Simulation summary

gas-phase reaction Al(Me-amd)3 + H2O → Al(OH)(Me-amd)2 + HMe-amd, Me-amd: N,N'-dimethylacetamidinato / ωB97M-V//PBE0-D3(BJ) (remark: not checked against measurements; the saddle lies below the separated products; the reactants first form a complex; the barrier from the reactants' complex may be much higher) / enthalpy of activation at 298 K (one step, relative to separated reactants) -23.8 kJ mol⁻¹ / GTS − ΣG(separated reactants) at 298 K and 1 bar, one step 37 kJ mol⁻¹ / GTS − ΣG(separated reactants) at 500 K and 1 bar, one step 75 kJ mol⁻¹ / GTS − ΣG(separated reactants) at 700 K and 1 bar, one step 112 kJ mol⁻¹
protolytic elimination of C2H6 from Ga(C2H5)3 + HCOOH to form Ga(C2H5)2(HCOO) in the gas phase / PW6B95-D3(BJ)//ωB97X-D3(BJ) (remark: the same calculation in ωB97M-V missed its lab check on activation energies) / H(TS) − H(separated reactants) at 298 K on the singlet (S = 0) surface -31.4 kJ mol⁻¹
monoclinic HfO2, Si–H complex (Si(Hf)–H(i)), charge -1, C1 symmetry, local vibrational mode: the highest of 6, mainly a stretch of Si-H / r2SCAN meta-GGA / single-mode anharmonic fundamental ν01 2675 1/cm / anharmonic wavenumber of the first overtone 5288 1/cm / anharmonic fundamental ν01 after H → D isotopic substitution 1937 1/cm / hydrogen-to-deuterium ratio of anharmonic vibrational wavenumbers 1.381 / (ν_anh − ν_harm)/ν_harm -2.3 %
intermediate in the aqueous cleavage of the Si-C bond of Si(OH)3-CH2OH (a cluster model of a low-k film, as made or after a plasma) by F⁻, 3 further explicit waters, etchant at 1 mol/L, associative path; at this point: adduct / B3LYP-D4/C-PCM / Si–C_LG distance (LG: leaving group) 1.905 Å / new Si–F bond length 1.776 Å / angle of the new bond relative to the bond to the leaving group 88 °
amorphous mixed oxide of indium, gallium and zinc in the atomic proportions 1:3:2, O atom (bonded to 1 In and 2 Ga at 1.84 to 2.14 Å), defect-free, quenched sample 7 / r2SCAN with semicore states (remark: such values missed their lab check; a learned potential made the glass) / NQCC C_Q for ¹⁷O 5.02 MHz
corundum (Al2O3), F–N complex (F(O)–N(O)), charge 0, atom: F with 4 Al at 1.87 to 2.26 Å, part of the defect / r2SCAN ΔSCF (remark: such values missed their lab check, which had only other elements) / ΔEB(F 1s) relative to F_O (q = +1) -0.67 eV / initial-state contribution to the F 1s core-level shift relative to substitutional F on the O site in charge state +1 -0.70 eV / final-state contribution to the F 1s core-level shift relative to F on the O site in charge state +1 0.03 eV
rutile MgF2, Si incorporated on the Mg sublattice / HSE06 hybrid DFT / nearest-neighbour Si–F distance, charge state +2 1.70 Å / silicon displacement from the lattice site in the +2 charge state 0.00 Å / nearest-neighbour Si–F distance, charge state 0 2.06 Å / silicon displacement from the lattice site in the 0 charge state 0.03 Å
amorphous SiO2 (4.1 OH/nm²), etch step (*O)SiF3 + HF(g) + H2O(g) → *OH + H2O(g) + SiF4(g) (HF breaking the last Si-O back bond, with H2O as the proton's relay; once the site has reacted with 1 HF), at a site where one Si atom starts bonded to F at 1.56, F at 1.57, F at 1.57, O at 1.59 Å, 1.45 nm² cell / r2SCAN+rVV10 (remark: one patch of a glass that a learned potential made; one site of one small amorphous model; the surface is metastable, as it has a lower form) / ΔE_ZPE for the barrier measured from the adsorbed state 0.00 eV / ZPE(TS) − ZPE(separated reactants) 0.20 eV / zero-point correction to the joint adsorption energy of both molecules before they react 0.20 eV / ZPVE correction to ΔE_rxn (separated products relative to separated reactants) 0.08 eV
reaction RhF6* + Si* → RhF5* + SiF* on Si-terminated MnP-type RhSi(011) (axes b < a < c) / harmonic transition-state theory on optB88-vdW//rev-vdW-DF2 (remark: the same calculation in rev-vdW-DF2 missed its lab check on barriers; the path may rise further; only an estimate, as no saddle converged) / log10 kb (s⁻¹ per site, unit coverages) at 300 °C -8.2
Mo(110) (clean surface), ordered monolayer of the carboxylic acid C12H24O2 (R-COOH → RCOO* + ½ H2, R = undecyl), 4.77 molecules per nm², 1 per cell / optB88-vdW on rev-vdW-DF2 geometries (remark: this kind of calculation missed its lab check; such changes were mostly too negative; noisy by about 0.05 eV; a carboxylate has bent over, and binds through its carbon too) / work-function modification Δϕ due to the coating -0.75 eV
V_O near the a-SiO2/a-InGaZnO4 interface, 1.3 Å into the amorphous InGaZnO4 from interface 1, total charge +2, reaction: H in the O vacancy + H on a nearby anion → the vacancy + H2 / r2SCAN meta-GGA (remark: one path at one site in one model; only H's modes are counted; not checked against measurements) / forward-barrier shift from zero-point motion with hydrogen -0.101 eV / change in forward barrier height due to zero-point energy, deuterated -0.071 eV / zero-point energy correction to the reverse barrier for hydrogen -0.020 eV / zero-point energy correction to the reverse barrier for deuterium -0.014 eV / ZPE correction to ΔE_rxn with ordinary hydrogen (protium) -0.080 eV / zero-point energy contribution to ΔE of reaction, with deuterium -0.057 eV
B1 ZrN, Ir incorporated on the Zr sublattice / RPBE (remark: not checked against measurements) / V_rel -2.4 Å³ / rate of change of formation energy with (001) in-plane biaxial tensile strain 56 meV/% / dE_f/dε (uniaxial stress ∥ [100], tensile ε > 0) 23 meV/%
cleavage of the Ga–O bond by aqueous HF2⁻ in the Ga(OH)F(H2O)-OGa(OH)2(H2O) cluster model of Ga2O3, 3 further explicit waters, etchant at 1 mol/L, a path on which the metal first binds the new group / r2SCAN-D4/SMD//B3LYP-D4 (remark: this method missed its lab check; includes the metal's uptake of water; the metal may hold too few waters; forms with a further bridge, which can be much lower, were left out) / free energy of the product complex with respect to the isolated reactants at 25 °C -46.2 kJ mol⁻¹
zinc-blende BP, O incorporated on the P sublattice, neutral, 1 unpaired electron, 1e20 defects/cm³ / r2SCAN + T-matrix and Boltzmann transport (remark: this method missed its lab check; leaves out scattering by the defect's spin or reorientation) / lattice thermal conductivity κL at 200 K 385 W/m·K / lattice thermal conductivity κL at 400 K 183 W/m·K / lattice thermal conductivity κL at 600 K 127 W/m·K
wurtzite-structure Al0.67Sc0.33N with 16.7% of its cation sites occupied by Y, (0001) film at 0% biaxial strain, one quasi-random Al24Sc16Y8N48 cell / r2SCAN meta-GGA (remark: the same calculation in r2SCAN+rVV10 missed its lab check) / high-frequency relative permittivity ε∞ perpendicular to c 5.38 / high-frequency dielectric constant parallel to the c axis 5.57
B at a subsurface interstitial site of Al-terminated θ-CuAl2(001), 1.4 B atoms/nm², most stable site up to 2.15 Å deep / r2SCAN+rVV10 on rescaled rev-vdW-DF2 geometries (remark: the same calculation in rev-vdW-DF2 missed its lab check on pure metals) / B absorption energy E_abs referenced to gas-phase BH3 − 3/2 H2 (negative values are exothermic) 0.42 eV / ΔE relative to on-surface B 0.52 eV
1H-MoS2 monolayer, free-standing, with one top-side S point vacancy and one Sr atom, at the transition state for passing through / r2SCAN+rVV10 (remark: an electronic state is unsure) / out-of-plane position relative to the sheet centre plane -0.65 Å / QTAIM charge of Sr 1.21 e / local magnetic moment on the Sr atom from Hirshfeld partitioning 0.00 Bohr magnetons / net spin moment 0 Bohr magnetons / shortest Sr-S distance 2.50 Å / shortest Sr-Mo distance 2.53 Å
amorphous oxide of Ga and Zn in the atomic ratio 2:1, O vacancy (charge +1; the missing O was bonded to 2 Ga and 2 Zn; nearest metals Ga at 1.8 Å, Zn at 2.1 Å, Ga at 2.4 Å, Zn at 2.5 Å and Ga at 3.4 Å) / HSE06 on r2SCAN geometries (remark: not checked against measurements; a learned potential made the glass; this form is never the stable one in HSE06) / rms EPR linewidth ΔB_rms (whole pattern, In, Ga and H hyperfine structure) 124.3 mT / residual In, Ga and H hyperfine-induced ESR width without the dominant nucleus (SD of the full spectrum about its centre) 2.8 mT / spin delocalization (participation ratio, fraction of the ~170-atom cell) 0.023
Ru(EtCp)2 adsorbed on hydroxylated anatase TiO2(001), with 4.7 terminal OH per nm², coverage 0.78 per nm², intact / r2SCAN+rVV10 (remark: the real surface's reconstruction is left out) / surface distortion energy 0.05 eV / E_def(adsorbate) 0.06 eV / interaction energy of adsorbate and substrate frozen in their adsorbed geometries -1.14 eV / change in nonlocal dispersion energy on adsorption -0.64 eV
Ru(0001) with 1 ML of H in fcc sites, reacted Ti(NMe2)4 (turned into C8H25N4Ti (with H from the slab, with no bond to the surface)), coverage 0.99 per nm² / r2SCAN on r2SCAN+rVV10 geometries (remark: other products may be lower) / adsorbate-modified work function 2.29 eV
V_O defect in amorphous In-Ga-Zn oxide, In/Ga/Zn = 1/4/1, 174-atom sample no. 8 / HSE06 + transition-state theory with r2SCAN prefactors (remark: a learned potential made the glass; not checked against measurements) / Ea(D) of the defect (q = +2, 100–400 °C) 1.29 eV / log10 D0 (cm²/s), q = +2, 100–400 °C -1.2
amorphous oxide of In and Zn in the atomic ratio 1:3, In atom (bonded to 6 O; 2.68 Å from the defect) at interstitial H (charge -1; as H on metal; nearest metals Zn at 1.6 Å, Zn at 1.7 Å, In at 2.7 Å, Zn at 2.7 Å and In at 2.8 Å) / HSE06 on r2SCAN geometries (remark: such values missed their lab check, which had only other elements; a learned potential made the glass; usually not the lowest form at this charge) / quadrupole coupling constant C_Q of ¹¹⁵In 218 MHz
amorphous mixed oxide of indium, gallium and zinc in the atomic proportions 2:2:1, In atom (bonded to 5 O at 2.07 to 2.36 Å), defect-free, quenched sample 2 / r2SCAN with semicore states (remark: such values missed their lab check, which had only other elements; a learned potential made the glass) / quadrupole coupling constant C_Q of ¹¹⁵In 356 MHz
alpha-Ga2O3 in R-3c, Mg on Ga's site, charge -1, no free-carrier scattering, 1e20 defects/cm³ / PBEsol (partly with r2SCAN force constants) + T-matrix and Boltzmann transport (remark: the same calculation in r2SCAN missed its lab check on dopants that give free carriers; the defect's scattering is probably a little low) / defect contribution to the mean phonon scattering rate at 1.5 THz 0.13 ns⁻¹ / defect contribution to the mean phonon scattering rate at 2 THz 0.39 ns⁻¹ / defect contribution to the mean phonon scattering rate at 3 THz 2.7 ns⁻¹ / defect contribution to the mean phonon scattering rate at 4 THz 19 ns⁻¹ / defect contribution to the mean phonon scattering rate at 6 THz 55 ns⁻¹ / defect contribution to the mean phonon scattering rate at 8 THz 61 ns⁻¹